First-principles data

When an F atom (in ClF, which has no bond to the surface; bonded to Cl; accepting an H bond from O) of reacted ClF3 (split into ClF (with no bond to the surface) and 2 × F (on Hf)) on a-HfO$_{2}$ with OH coverage of 6.7 nm⁻² (coverage 0.84 per nm²) is calculated with PBEsol ΔSCF on r2SCAN+rVV10 geometries (remark: its lab check passed, but had no case like this; one small patch, and a learned potential made the glass; other products may be lower; less sure, as electrons probably drifted into a level that the hole pulls down), the E$_{B}$(F 1s) (adsorbate-free surface E$_{vac}$ = 0, calibrated to one experimental line) is 689.61 eV.
We ran r2SCAN ΔSCF on r2SCAN+rVV10 geometries on an F atom (bonded to B, and to Mo of the surface; one of 3 alike) of intact adsorbed BF3 on bare Mo(110) (coverage 0.89 per nm²) (remark: its lab check passed, but had no case like this) and found that its F 1s XPS peak position on a Fermi-referenced binding-energy scale calibrated with one measured line is 686.13 eV.